Computed values

Crystal & System & Method & Remark & Result \\
\hline
D513 Ni2Al3(11-20) roughened by 0.5 monolayer of its own atoms on random lattice sites & mean of 2 samples, 135 Å² surface cell & PBEsol + Boltzmann transport & the same calculation in r2SCAN missed its lab check on pure metals & degree of diffuse electron scattering, 1 - p (0 when purely specular) 0.857; Δρ·d per surface, thick-film limit, averaged over current directions 23.82 μΩ cm nm; (ρ$_{film}$ − ρ$_0$)·t/2 for a thick film with two identical surfaces, j ∥ [0001] 27.39 μΩ cm nm; (ρ$_{film}$ − ρ$_0$)·t/2 for a thick film with two identical surfaces, j ∥ [1$\bar{1}$00] 20.24 μΩ cm nm \\
fluorite AuAl2(110) with 7.8 O atoms per nm², deposited at random and annealed & mean of 2 realizations, slab cross-section 153 Å² & LAK + Boltzmann transport & the same calculation in r2SCAN missed its lab check on pure metals; the bare face reconstructs in this cell & degree of diffuse electron scattering, 1 - p (0 when purely specular) 0.868; Δρ·d per surface, thick-film limit, averaged over current directions 15.43 μΩ cm nm; (ρ$_{film}$ − ρ$_0$)·t/2 for a thick film with two identical surfaces, j ∥ [1$\bar{1}$0] 15.50 μΩ cm nm; (ρ$_{film}$ − ρ$_0$)·t/2 for a thick film with two identical surfaces, j ∥ [001] 15.37 μΩ cm nm \\
clean, atomically flat fcc Al(111) & p(1×1) cell & r2SCAN + Boltzmann transport & this method missed its lab check & degree of diffuse electron scattering, 1 - p (0 when purely specular) 0.484; (ρ$_{film}$ − ρ$_0$)·t/2 for a thick film with two identical surfaces 4.58 μΩ cm nm; diffuse scattering fraction 1 - p before relaxation (0 for specular scattering) 0.484; surface-scattering contribution to the resistivity–thickness product per surface, thick-film limit, for fully diffuse scattering (p = 0) 9.47 μΩ cm nm \\
fcc Cu(100) with an ordered adlayer of one O atom per two primitive surface cells & c(2×2) pattern, 13 Å² surface cell & r2SCAN + Boltzmann transport & this method missed its lab check; the layer's order was imposed & degree of diffuse electron scattering, 1 - p (0 when purely specular) 0.099; (ρ$_{film}$ − ρ$_0$)·t/2 for a thick film with two identical surfaces 1.13 μΩ cm nm \\
hcp Ru(11$\bar{2}$0) with 7.5 nm⁻² of F, randomly deposited and then annealed & mean of 2 realizations, slab cross-section 80 Å² & PBEsol + Boltzmann transport & the same calculation in r2SCAN missed its lab check & degree of diffuse electron scattering, 1 - p (0 when purely specular) 0.771; Δρ·d per surface, thick-film limit, averaged over current directions 5.96 μΩ cm nm; (ρ$_{film}$ − ρ$_0$)·t/2 for a thick film with two identical surfaces, j ∥ [0001] 3.26 μΩ cm nm; (ρ$_{film}$ − ρ$_0$)·t/2 for a thick film with two identical surfaces, j ∥ [1$\bar{1}$00] 8.68 μΩ cm nm \\
bcc W(100) with one adsorbed W atom per cell & 161 Å² surface cell & LAK + Boltzmann transport & the same calculation in r2SCAN missed its lab check; the bare face reconstructs in this cell & degree of diffuse electron scattering, 1 - p (0 when purely specular) 0.677; (ρ$_{film}$ − ρ$_0$)·t/2 for a thick film with two identical surfaces 15.53 μΩ cm nm; diffuse-scattering cross-section of a single defect 50.6 Å²; defect contribution to resistivity times film thickness, relative to the clean surface and normalized to 1 defect/nm² 11.60 μΩ cm nm \\
Al/Mo-terminated A15 Mo3Al(100) with a flat, clean surface & primitive surface cell & PBEsol + Boltzmann transport & the same calculation in r2SCAN missed its lab check on pure metals & degree of diffuse electron scattering, 1 - p (0 when purely specular) 0.061; Δρ·d per surface, thick-film limit, averaged over current directions 2.13 μΩ cm nm; thick-film resistivity increase times thickness per surface for current along the lower-resistivity of two perpendicular in-plane axes 1.72 μΩ cm nm; single-surface Δρ × thickness of a thick film, current along the less conductive of two orthogonal surface axes 2.54 μΩ cm nm; diffuse scattering fraction 1 - p before relaxation (0 for specular scattering) 0.063; surface-scattering contribution to the resistivity–thickness product per surface, thick-film limit, for fully diffuse scattering (p = 0) 35.11 μΩ cm nm \\
CsCl-structured RuAl(110) dosed with 4.0 Cl atoms per nm² at random positions and annealed & mean of 2 realizations, slab cross-section 101 Å² & r2SCAN + Boltzmann transport & this method missed its lab check on pure metals & degree of diffuse electron scattering, 1 - p (0 when purely specular) 0.599; Δρ·d per surface, thick-film limit, averaged over current directions 6.54 μΩ cm nm; (ρ$_{film}$ − ρ$_0$)·t/2 for a thick film with two identical surfaces, j ∥ [001] 3.34 μΩ cm nm; (ρ$_{film}$ − ρ$_0$)·t/2 for a thick film with two identical surfaces, j ∥ [1$\bar{1}$0] 9.73 μΩ cm nm \\